DFT results

GaHfIrPd (#216) / r²SCAN / volume per atom 15.9 Å³ per atom
CuSb2Sr (#129) / r2SCAN+rVV10 / unscreened free-carrier plasma energy ħω_p 4.92 eV / minimum unscreened plasma energy over polarizations 1.83 eV / lowest plasmon energy 2.48 eV / transparency bandwidth above the plasmon resonance 0.00 eV / localized surface plasmon resonance quality factor −ε1/ε2 at 633 nm 0.29 / opaque-surface solar absorptance α_sol 41 %
AuBaGa (#198) / r²SCAN / unscreened plasma frequency 1.95 eV / Fermi-surface rms average of vF 4.30 ×10⁵ m/s / product of electrical resistivity ρ and carrier mean free path λ 57.8 ×10⁻¹⁶ Ω m²
NbNi5Pt2 (#55) / r²SCAN / nearest-neighbour bond length d(Ni–Pt) 2.56 Å / nearest-neighbour spacing d(Ni–Ni) 2.58 Å / nearest-neighbour bond length d(Nb–Ni) 2.60 Å